Hf0.5Zr0.5O2:La (Pca2₁, 6.25% cation-site substitution, 1.56% of O sites vacant for charge balance) ((001) layer biaxially strained by -3%, one Hf15Zr15La2O63 quasirandom cell, no configurational averaging) was studied in DFT (r2SCAN) (remark: not checked against measurements), where its cell length a equals 5.139 Å, its lattice constant b equals 4.925 Å and its c-axis lattice parameter equals 5.235 Å.
ZB AlN containing 16.7% neodymium (cation basis) (zero pressure, one Al40Nd8N48 SQS) was studied in DFT-LDA (remark: not checked against measurements), where its cell length a equals 4.509 Å.